crystal	space group	system	functional	calculated smallest direct gap [eV]
chlorotrifluoromethane	Cmc2₁, no. 36	under an applied pressure of 6 GPa	r2SCAN+D3(BJ)	7.216
ordered Si₀.₅Sn₀.₅	P3m1, no. 156	-2.25% (0001) biaxial strain	B1WC	1.520
ordered SnSe₀.₅Te₀.₅	-	atomically thin sheet	HSE12	0.966
Zn₄SnTe₅	Imm2, no. 44	-	HSE06	1.837